Crystal & Symmetry & Case & Method & Remark & Result \\
\hline
Rh3NiAl6 & P3m1 & (11-20) surface, 6.2 Å film & WC & - & density of states within about 0.2 eV of the Fermi level 0.542 states/eV per atom \\
LaY$_{5}$Al$_{4}$ (101) & P4/mmm & 10.5 Å thin film & HSE12 & doubtful & density of states within about 0.2 eV of the Fermi level 0.527 states/eV per atom \\
Ni (111) & Fm-3m & 12.0 Å thin film & r2SCAN & - & density of states within about 0.2 eV of the Fermi level 1.150 states/eV per atom; spin polarisation near the Fermi level -74.40 %; largest spin moment on one atom 0.798 μB \\
Zr$_{4}$GeC$_{2}$As & - & (11-20)-oriented slab, thickness ~8 Å, Sc replacing the outermost Zr atoms & HSE06 & - & density of states within about 0.2 eV of the Fermi level 0.291 states/eV per atom \\
rock-salt ScAs (001) & - & 13.5 Å thin film & SOGGA & - & density of states within about 0.2 eV of the Fermi level 0.140 states/eV per atom \\
Hf$_{3}$Cu$_{4}$Si$_{2}$ (10-10) & P-62m & 16.2 Å thin film & r2SCAN & - & density of states within about 0.2 eV of the Fermi level 0.457 states/eV per atom \\
TmFe4Si2 & P42/mnm & (100) surface, 6.9 Å film & PBEsol & - & density of states within about 0.2 eV of the Fermi level 2.021 states/eV per atom; spin polarisation near the Fermi level -61.64 %; largest spin moment on one atom 1.853 μB \\
Hf2Zn2Ga & Cmmm & (110) surface, 12.0 Å film & HSE12+SOC & - & density of states within about 0.2 eV of the Fermi level 0.538 states/eV per atom \\